r2SCAN+rVV10 gives a surface Si atom (bonded to 4 Ni and Si, and to Si of the adsorbate; 0.1 Å above the adsorbate-free surface's top heavy atom) beside intact adsorbed SiH2Cl2 on bare NiSi(010), in the setting Pnma, whose b is the shortest axis (coverage 0.89 per nm²) (remark: the thin slab distorts; the surface is metastable, as it has a lower form; at best metastable, as a reacted form is lower) a shortest Si-Ni bond distance of 2.28 Å, a longest Si–Ni bond length of 2.45 Å, a bond length d(Si-Si) of 2.49 Å and a Si–Si bond length to the adsorbate of 2.38 Å.